Formula & Symmetry & Case & Method & Remark & Result \\
\hline
Ba$_2$FePtO$_6$ (barium iron platinum oxide) & Fm$\bar{3}$m, no. 225 & - & r2SCAN & - & average volume per atom 13.0 A^3/atom \\
Bi$_2$Ge$_2$Se$_7$ & C2/m, no. 12 & - & mTASK & - & median optical transition energy E$_{med}$ 3.088 eV \\
Li$_6$PO$_5$I & F$\bar{4}$3m, no. 216 & +1% biaxial strain in the (001) plane & DD-PBE0 & - & computed minimum direct band gap 8.228 eV \\
Tl$_2$PdF$_3$Br & Amm2, no. 38 & - & PBEsol & without LO-TO splitting & highest Γ-point phonon frequency 502 cm⁻¹ \\
Sc-Au-Al compound Sc$_2$AuAl & P4/mmm, no. 123 & on the lattice of Sc2AuIn & HISS+SOC & - & computed E$_g$ 0.00 eV \\
AuAg$_2$S$_2$ (gold silver sulfide) & C2/m, no. 12 & - & PET-OMat-S (machine-learned potential) & doubtful: it relaxed to a cell whose proportions differ from the given one's by over 8% & average volume per atom 23.4 A^3/atom \\
Nb-Ru-Al compound NbRu$_5$Al$_4$ & P4/mmm, no. 123 & - & LAK & - & average volume per atom 14.3 A^3/atom \\
W-Co-Zn compound WCo$_2$Zn & P4/mmm, no. 123 & - & PBEsol & - & average volume per atom 12.0 A^3/atom \\
Si$_3$C$_4$ & C2/m, no. 12 & +4.5% shear strain between [100] and [010] & GFN1-xTB (tight binding) & - & direction-averaged hole mass m$_h$ (harmonic mean) 0.579 mₑ; elastic strain energy 10.68 meV per atom; shear stress τ 7.144 GPa \\
Y-Ru-Zn-Cd compound Y$_6$Ru$_4$ZnCd & P4/mmm, no. 123 & - & PBEsol & - & average volume per atom 20.4 A^3/atom \\
UCuAs$_2$ (uranium copper arsenide) & P4/nmm, no. 129 & - & PBEsol+SOC & - & density of states N(E) averaged over approximately E$_F$ ± 0.2 eV 1.502 states/eV per atom; highest spin magnetic moment among all atomic sites 1.563 Bohr magnetons; maximum absolute local orbital moment 2.080 Bohr magnetons \\
Y3ZrO & Pm-3m & - & LDA & - & average volume per atom 21.1 A^3/atom \\